Simulation summary

Task: estimate the r2SCAN+rVV10 result for (Zn, Sb) co-doped anatase TiO2 (4 Zn_Ti + 8 Sb_Ti in 12 f.u.) (energetically most favorable arrangement found, stress-free monoclinic cell (Cm)) (remark: not checked against measurements).
Answer: mean distance between antimony and its coordinating neighbours 1.986 Å, shortest bond distance involving antimony 1.894 Å, effective co-ordination number of antimony 5.9, maximum Sb displacement from the ideal position 0.09 Å, mean distance between zinc and its coordinating neighbours 2.068 Å and shortest bond distance involving zinc 1.948 Å

Q: What does transition-state theory with Eckart tunneling on r2SCAN-D4//ωB97X-D3(BJ) give for SiH2I2 + AlI3 → SiHI3 + AlHI2 (gas-phase ligand exchange) (remark: not checked against measurements)?
A: The log10 of the high-pressure-limit rate constant (cm³ molecule⁻¹ s⁻¹) at 100 °C is -25.5, the log10 of the high-pressure-limit rate constant (cm³ molecule⁻¹ s⁻¹) at 200 °C is -23.6, the log10 of the high-pressure-limit rate constant (cm³ molecule⁻¹ s⁻¹) at 300 °C is -22.3 and the log10 of the high-pressure-limit rate constant (cm³ molecule⁻¹ s⁻¹) at 400 °C is -21.4.

Q: What does r2SCAN+rVV10 give for the reaction O-Al(iBu)2* + H2O → O-Al(iBu)(OH)* + isobutane (co-reactant's ligand exchange; following O-H* + Al(iBu)3 → O-Al(iBu)2* + isobutane; the grafted Al is bonded to one O and one OH of the surface) on α-cristobalite SiO2(101) with 4.9 single silanols per nm² (1.63 nm² cell) (remark: charges from the smooth valence density)?
A: The Bader partial charge q of the Al reaction center in the transition state is 2.38 e and the Bader partial charge q of the C reaction center in the transition state is -0.63 e.

Q: What does r²SCAN give for the Mn_Al substitution at the CSL Σ7 (321)[-111] symmetric tilt boundary in RuAl (CsCl structure) (solute swapped for an Al atom 2.8 Å from the plane of the boundary, one per 1.00 nm² of boundary area) (remark: not checked against measurements)?
A: The segregation energy E_seg (zero: solute substituting in bulk RuAl, negative: bound) is 0.04 eV.

Task: estimate the G0W0@ωB97X-D3(BJ)//ωB97X-D3(BJ) result for gaseous S(NHMe)(NEtMe) (name: (ethylmethylamido)(methylamido)sulfur).
Answer: binding energy of occupied level 7 counted down from the HOMO, degenerate levels counted once 14.0 eV, binding energy of occupied level 8 counted down from the HOMO, degenerate levels counted once 15.0 eV, binding energy of occupied level 9 counted down from the HOMO, degenerate levels counted once 15.4 eV, binding energy of occupied level 10 counted down from the HOMO, degenerate levels counted once 15.8 eV, binding energy of occupied level 11 counted down from the HOMO, degenerate levels counted once 16.2 eV and binding energy of occupied level 12 counted down from the HOMO, degenerate levels counted once 17.1 eV

Task: estimate the r2SCAN+rVV10 result for Ce in place of Zn at the 180° domain wall on (21-30) in wurtzite ZnO (an IDB* with a kink every 2½ cells, whose step moves those kinks, charge +2, one defect per 89 Å² of wall) (remark: not checked against measurements; one structure has almost no gap; uncorrected for its images' field, which can attract the wall).
Answer: barrier to the wall stepping through the defect in the more favourable direction 0.064 eV, activation energy for the domain wall to step through the defect (harder direction) 0.065 eV, maximum cumulative energy rise as the domain wall passes the defect, easier direction 0.745 eV and overall activation energy for the domain wall to cross the defect, harder direction 0.758 eV

Q: What does r2SCAN on HSE06 geometries give for the C–N complex (CSi–NC) in 4H-silicon carbide (4H polytype, charge 0, spin 1/2, on the hexagonal site of C and the quasi-cubic site of Si, about Cs symmetry, nucleus: N with 3 Si at 1.77 Å, part of the defect, 2.76 Å from the atom with the most spin) (remark: in a test radical the isotropic part was over 25% off the all-electron value)?
A: The ¹⁴N isotropic hyperfine coupling constant is 9.66 MHz and the ¹⁴N anisotropic hyperfine constant b (A∥ = a + 2b) is 1.13 MHz.

Q: What does r²SCAN give for a Ga atom (bonded to 4 O; 3.16 Å from the defect) at interstitial H (charge -1; as H on metal; nearest metals Zn at 1.7 Å, Zn at 1.8 Å, Ga at 3.0 Å, Ga at 3.1 Å and Ga at 3.1 Å) in amorphous Ga-Zn mixed oxide with a molar Ga-to-Zn ratio of 1:1 (remark: not checked against measurements; a learned potential made the glass; usually not the lowest form at this charge; without the cell's charged background, about 0.2 eV higher per unit of positive charge; with the core hole its sign may differ)?
A: The Ga 1s BE shift (initial state only) vs. mean Ga BE of the defect-free film is -0.61 eV and the initial-state Ga 1s core-level binding energy shift relative to the same atom in the defect-free structure is -0.17 eV.